Q: What does HSE06 give for V6Mo in R-3 (-1.5% equibiaxial strain in (0001))?
A: The electronic density of states near the Fermi level (within about 0.2 eV) is 0.948 states/eV per atom, the ΔE vs. the undeformed cell is -4.223 meV/atom and the avg. in-plane stress (+ = tension) is 3.955 GPa.

Q: What does r2SCAN give for LiPd2Sn in Fm-3m?
A: The electronic density of states near the Fermi level (within about 0.2 eV) is 0.375 states/eV per atom and the avg. Fermi velocity v_F is 9.267 10⁵ m/s.